We ran DFT-HSE06 on the F-F pair (F_{O}–F_{i}) in bixbyite In2O3 (charge-state-specific ground-state geometry) (remark: the supercell may bias an open shell's anisotropy; it may have changed its form; not checked against measurements) and found that its Ev-referenced +1/0 charge-state transition energy at -2% biaxial strain in the (001) plane, most favourable orientation is 0.370 eV. When Cd at a substitutional site in Si-I (charge-state-specific ground-state geometry) is calculated with DFT-HSE06 (remark: the spin is unsure; a charge isn't stable at this strain), the Ev-referenced +1/0 charge-state transition energy at -2% biaxial strain in the (001) plane, most favourable orientation is -0.030 eV and the Ev-referenced +1/0 charge-state transition energy at +2% biaxial strain in the (001) plane, most favourable orientation is -0.004 eV.